Simulation summary

| Compound | Symmetry | System | Functional | Remark | Result |
|---|---|---|---|---|---|
| Ni$_{8}$Al(001) surface | I4/mmm | 5.2 Å film | PBEsol | - | DOS near E$_{F}$ (about ±0.2 eV) 1.655 states/eV per atom; near-E$_{F}$ spin polarization -67.89 %; largest local spin magnetic moment μ$_{spin}$ 0.617 Bohr magnetons |
| cubic Cu$_{3}$N | - | Sc$_{\mathrm{Cu}}$, 1 in 24 | r²SCAN+D3(BJ) | doubtful: the moment doesn't fit the electron count, so bands are partly filled on this k-mesh | total magnetization of the cell 0.601 Bohr magnetons; largest local spin magnetic moment μ$_{spin}$ 0.086 Bohr magnetons |